First-principles data

Within PBE0-D3(BJ), the gas-phase reaction Fe(triaz)2 → Fe(triaz) + triaz (triaz: 1,3-diisopropyltriazenido) is found to have a Fe-N distance to the leaving ligand in the reactant of 2.031 Å, a total Wiberg-Mayer bond order to the leaving ligand of 0.74, a Bader charge on the leaving ligand in the reactant of -0.65 e and an electronic dissociation energy to unrelaxed fragments of 446 kJ/mol.